First-principles data

formula  symmetry  case  theory  atomic volume [Å³ per atom]
K5AgTe3  P-62m  -  SevenNet-l3i5 (machine-learned potential)  46.0
Al3O4  Imma  at 1.5 GPa  PBE  9.8